{"formula": "BeMg3Hg3S7", "sg": "R3m", "case": "+1.5% biaxial strain in the (0001) plane", "xc": "PET-OMAD-S (machine-learned potential)", "volume per atom [Å³/atom]": 22.8}
{"formula": "Ni6GeSi", "sg": "P4/mmm", "case": "+2% biaxial strain in the (001) plane", "xc": "PET-OMAD-S (machine-learned potential)", "volume per atom [Å³/atom]": 10.8}
{"formula": "TaVRu2", "sg": "P4/mmm", "case": "-0.75% biaxial strain in the (001) plane", "xc": "DFT (PBEsol)", "volume per atom [Å³/atom]": 14.2}
{"formula": "AuInTe2", "sg": "No. 166", "xc": "DFT (PBE)", "volume per atom [Å³/atom]": 27.5}